Simulation summary

According to DFT (PBEsol), Mg2Au4SeS7 in P1 has a shear modulus (Hill average) of 28.06 GPa, a Young's modulus (Hill average) of 74.08 GPa, a highest zone-centre vibration of the computed cell of 370.6 cm⁻¹, an energy of mixing from MgAu2Se4 and MgAu2S4 in the I41/a structure of 2.363 meV/atom, a Poisson's ratio (Hill average) of 0.320 and a longitudinal speed of sound in a polycrystal of 3.877 km/s.